Compound, Space group, Functional, Remark, TaNb₂Mo₃–TaNb₂W₃ mixing energy (P2/m endmembers as reference) [meV per atom]
TaNb₂Mo₂W, C2/m, WC, doubtful: it includes the strain energy of another functional's geometry, -1.468